First-principles data

* rhombohedral SrBaNBr (space group R-3m): PET-MAD-S 1.6+D3(BJ) (machine-learned potential) lowest zone-center optical phonon frequency (negative if imaginary) 39.95 cm^-1